DD-PBE0 run on F on O's site in amorphous InGaZnO4 of low density (5.24 g/cm³), at an O site originally bonded to Ga at 1.80 Å, Ga at 1.87 Å, Zn at 1.95 Å (remark: a learned potential made the glass; not checked against measurements; one site in one model; may include the glass's own relaxation) finished: Fermi level, counted upwards from the conduction band minimum, at which the ion takes two electrons and parts into a neutral O vacancy and a distant ion (charge +1) = -0.14 eV
r²SCAN run on F occupying the oxygen site in amorphous 2:1:2 In-Ga-Zn oxide, oxygen position formerly bound to one gallium (1.82 Å) and three indium atoms (2.17, 2.27, 2.31 Å) (remark: a learned potential made the glass; not checked against measurements; one site in one model) finished: Fermi level, counted upwards from the conduction band minimum, at which the ion takes two electrons and parts into a neutral O vacancy and a distant ion (charge +1) = 0.98 eV
HSE run on fluorine substituting for oxygen in amorphous gallium zinc oxide with Ga:Zn = 5:1, in place of an O atom that had three Ga nearest neighbors at 1.87, 1.93 and 1.95 Å (remark: a learned potential made the glass; not checked against measurements; one site in one model; includes a lasting rearrangement of the glass) finished: Fermi level, counted upwards from the conduction band minimum, at which the ion takes two electrons and parts into a neutral O vacancy and a distant ion (charge +1) = 0.15 eV
HSE run on Cl on O's site in amorphous In-Ga oxide (In:Ga = 2:1), at an O site originally bonded to Ga at 1.87 Å, Ga at 1.89 Å, In at 2.41 Å, In at 2.47 Å (remark: a learned potential made the glass; not checked against measurements; one site in one model; includes a lasting rearrangement of the glass) finished: Fermi level, counted upwards from the conduction band minimum, at which the ion takes two electrons and parts into a neutral O vacancy and a distant ion (charge +1) = 0.82 eV
HISS run on fluorine substituting for oxygen in amorphous indium gallium oxide with In:Ga = 1:2, in place of an O atom that had three Ga nearest neighbors at 1.86, 1.87 and 2.06 Å (remark: a learned potential made the glass; not checked against measurements; one site in one model) finished: Fermi level, counted upwards from the conduction band minimum, at which the ion takes two electrons and parts into a neutral O vacancy and a distant ion (charge +1) = 0.47 eV
HISS run on F occupying the oxygen site in amorphous 1:2:1 In-Ga-Zn oxide, O site with initial bond lengths O–Ga = 1.84 and 1.93 Å, O–In = 2.10 Å, O–Zn = 2.30 Å (remark: a learned potential made the glass; not checked against measurements; one site in one model) finished: Fermi level, counted upwards from the conduction band minimum, at which the ion takes two electrons and parts into a neutral O vacancy and a distant ion (charge +1) = -0.11 eV
HSE06 (relaxed in HSE06) run on chlorine substituting for oxygen in amorphous indium zinc oxide with In:Zn = 2:1, site-averaged (remark: a learned potential made the glass; not checked against measurements; the sites that gave a value needn't be typical; some of the neutral vacancies are shallow in r2SCAN, and may ionise in a larger cell) finished: Fermi level, counted upwards from the conduction band minimum, at which the ion takes two electrons and parts into a neutral O vacancy and a distant ion (charge +1) = 0.80 eV
DD-PBE0 run on chlorine substituting for oxygen in amorphous gallium zinc oxide with Ga:Zn = 1:5, oxygen position formerly bound to one gallium (1.84 Å) and three zinc atoms (1.96, 2.06, 2.15 Å) (remark: a learned potential made the glass; not checked against measurements; one site in one model) finished: Fermi level, counted upwards from the conduction band minimum, at which the ion takes two electrons and parts into a neutral O vacancy and a distant ion (charge +1) = -0.60 eV